First-principles data

ZrSi2 (zirconium disilicide) (space group Cmcm), (111)-oriented surface
functional: DFT (r2SCAN)
workfunction: 4.0 eV
measured: ZrSi2 (Cmcm): work function = 3.95 eV